Calculated properties

Compound, Theory, Shortest bond from adsorbate Ta to surface N [Å], Shortest bond from adsorbate Ta to surface Ta [Å], Shortest bond from adsorbate H to surface Ta [Å], Shortest bond from adsorbate N to surface Ta [Å], Longest C-C bond length within the adsorbate [Å], Longest Ta-N bond length within the adsorbate [Å]
Ta((CH3)3CNH)(NH3) adsorbed on N-terminated ε-TaN(10-11), rev-vdW-DF2, 2.01, 2.81, 2.23, 2.54, 1.55, 2.31